{"formula": "the reaction CH3NH* → CH3N* + H* on Sc/Si-terminated ScSi(010) (axes c < a < b)", "xc": "rev-vdW-DF2", "d_TS(N-H), breaking bond [Å]": 1.57, "magnitude of the TS imaginary frequency with the slab atoms held fixed [cm⁻¹]": 1150, "Bader charge on the adsorbate in the transition state (net) [e]": -1.25, "ZPE difference between transition state and initial state [eV]": -0.21}
{"formula": "reaction HiPr-amd* → iPr-amd* + H* on Al-terminated Ni2Al3(10-11)", "case": "HiPr-amd: N,N'-diisopropylacetamidine, iPr-amd: N,N'-diisopropylacetamidinate", "xc": "rev-vdW-DF2", "d_TS(N-H), breaking bond [Å]": 1.56, "magnitude of the TS imaginary frequency with the slab atoms held fixed [cm⁻¹]": 1272, "Bader charge on the adsorbate in the transition state (net) [e]": -2.48, "ZPE difference between transition state and initial state [eV]": -0.27}
{"formula": "elementary step NH2(ads) + O(ads) → NH(ads) + OH(ads) on the Al-terminated (100) surface of NiAl", "xc": "rev-vdW-DF2", "d_TS(N-H), breaking bond [Å]": 1.42, "hydrogen-oxygen distance in the activated complex (bond being formed) [Å]": 1.16, "magnitude of the TS imaginary frequency with the slab atoms held fixed [cm⁻¹]": 1115, "Bader charge on the adsorbate in the transition state (net) [e]": -2.47, "ZPE difference between transition state and initial state [eV]": -0.14}
{"formula": "surface reaction Mo(NH3)Br3(ads) → Mo(HBr)(NH2)Br2(ads) on Mo/N-terminated β-Mo2N(001)", "xc": "rev-vdW-DF2", "remark": "the barrier may be too low, as DFT didn't follow the whole path; the barrier may be far too high, as the path may not begin at the reactant's lowest pose", "d_TS(N-H), breaking bond [Å]": 2.13, "bromine-hydrogen distance in the activated complex (bond being formed) [Å]": 1.45, "magnitude of the TS imaginary frequency with the slab atoms held fixed [cm⁻¹]": 298, "Bader charge on the adsorbate in the transition state (net) [e]": -0.56, "ZPE difference between transition state and initial state [eV]": -0.16}